| Crystal | Symmetry | System | Functional | Remark | Effective mass of electrons [m_e] |
|---|---|---|---|---|---|
| triclinic C₈H₂₆Al₂N₄ | P-1 | at 3 GPa | LDA | - | 1.24 |
| monoclinic HgNaS | C2/m | - | PBEsol | - | 0.42 |
| tetragonal Mg₂SnPb₂Se₅ | I4mm | - | r2SCAN | - | 0.16 |
| KLaSn2O6 | P4/mmm | -1.2% uniaxial strain along [100] | vdW-DF-cx | - | 0.17 |
| rhombohedral Bi₂S₂Se | R-3m | - | r2SCAN+D3(BJ) | - | 0.20 |
| monoclinic Lu₃Y₂LaO₉ | Cm | - | PBEsol | - | 1.01 |
| WMoS3Se | - | sheet | HISS | - | 0.33 |
| Co4As4Te3Se | R3 | on the lattice of Ir4As4Te3Se | PBEsol | doubtful: the gap is so narrow that the bands may be inverted | 0.59 |
| orthorhombic Na₄TlCl₅ | Immm | - | PBEsol | - | 1.02 |
| BaAu2SnSeS3 | P1 | - | PBEsol | - | 0.40 |
| monoclinic InRbI₄O₁₂ | C2 | (001) plane strained biaxially by +1% | PBEsol | - | 1.67 |
| trigonal AlSiO₃ | P-31m | (0001) plane strained biaxially by +1.5% | GLLB-SC | - | 2.34 |
| hexagonal Mo₃WSe₈ | P-6m2 | under biaxial strain of -3% in the (0001) plane, other dimensions fixed | GFN1-xTB (tight binding) | doubtful: it relaxed to a cell whose proportions differ from the given one's by over 8% | 0.76 |
| monoclinic bismuth diselenide (BiSe₂) | C2/m | - | rev-vdW-DF2 | doubtful | 0.20 |
| cubic Cu₄I₃Cl | P-43m | - | r2SCAN | - | 0.21 |
| rhombohedral AlLaB₂O₆ | R-3 | - | PBEsol | doubtful | 2.95 |